Computed values

We ran r2SCAN on Ti3InN (Pm-3m) and found that its formation energy is -0.98 eV per atom.
When Cu₃LiI₄ (#215) is calculated with r2SCAN+rVV10, the volume is 27.8 Å³ per atom.